First-principles data

1. RbTlIn2Cl4 (P2/m): DFT-PBEsol Voigt–Reuss–Hill shear modulus 6.91 GPa, modulus of elasticity (Hill average) 18.73 GPa, Γ-point frequency of the computational cell's topmost phonon branch 150.3 1/cm, VRH Poisson's ratio 0.355, polycrystalline longitudinal elastic wave velocity vl 2.684 km/s, speed of sound (shear waves, polycrystal) 1.272 km/s
2. BaCuCrAs2 (I-4m2, tetragonal), (100) slab, 8.1 Å thick film: HISS calculated band gap 0.00 eV
3. NbRuCu (I4mm, tetragonal), (110) slab, 4.6 Å thick film: DFT (r2SCAN) mean nearest-neighbour distance 2.466 Å, extent of the slab's atomic coordinates along the surface normal 2.446 Å, smallest interatomic separation 2.397 Å
4. WCl3Br (C2/m), I substituting for Br, 1 in 6: r2SCAN+D3(BJ) (remark: doubtful: it includes the strain energy of another functional's geometry) substitution energy 0.54 eV